1. cubic yttrium oxide in Ia$\bar{3}$, No. 206, neutral missing Y atom, lattice site 24d, (x, y, z) = (0.28, 0, 0.25), μ_Y at the Y-rich limit: DFT-r2SCAN formation energy of the unrelaxed defect 15.70 eV, total moment difference (final − initial) 1 Bohr magnetons